DFT results

Fe2Ge3Mn (Cmmm), dilute solid solution of technetium / r2SCAN meta-GGA / solution enthalpy ΔH_sol of technetium -0.27 eV / dissolution energy of technetium at saturation 0.33 eV / V(cell with one Tc solute) − V(pristine cell) 6.2 Å3
γ-N3Nb4 (I4/mmm), dilute solid solution of technetium / r2SCAN meta-GGA / solution enthalpy ΔH_sol of technetium 1.25 eV / dissolution energy of technetium at saturation 1.62 eV / V(cell with one Tc solute) − V(pristine cell) -2.5 Å3
Sc3Hf5N8 (R-3m), dilute Tc solute / r2SCAN meta-GGA / solution enthalpy ΔH_sol of technetium 1.33 eV / dissolution energy of technetium at saturation 1.46 eV / V(cell with one Tc solute) − V(pristine cell) -3.8 Å3